Simulation summary

KAgAcScSe4 (P2/m) by r²SCAN+SOC (remark: doubtful: the cell and its end members may not have kept one structure) → energy of mixing from K2AcScSe4 and Ag2AcScSe4 in the P2/m structure -0.646 meV/atom